Simulation summary

monoclinic Y2Rh2Zn(100) slab (C2/c), 19.1 Å film / DFT-HSE06 / calculated band gap Eg: 0.00 eV
Ta2Nb5, film, in (0001) orientation,, about 13 Å thick ({111} on the underlying cubic axes), with Ti for the outermost Ta / HISS / calculated band gap Eg: 0.00 eV
orthorhombic InGa4PAs4 (Imm2) / TASK / calculated band gap Eg: 1.43 eV
rhombohedral chrome carbide(0001) slab (R-3c), 6.8 Å film / DFT-HSE06 / calculated band gap Eg: 0.46 eV; vs observed: bulk Cr3C2 (Pnma): band gap 0 eV (metallic, no gap)
tetragonal sodium chromate(100) slab (I-42m), 5.5 Å film / DFT-r2SCAN / calculated band gap Eg: 3.38 eV
orthorhombic ordered Rb0.5Li0.5Cl(100) slab (Cmcm), 10.2 Å film / HSEsol / calculated band gap Eg: 5.87 eV
orthorhombic RuWO5(100) slab (Pmma), 3.8 Å film / HSE03 / calculated band gap Eg: 0.00 eV
Ca2CuF8 (C2/m), (100) surface, 4.4 Å film / GAM / calculated band gap Eg: 0.45 eV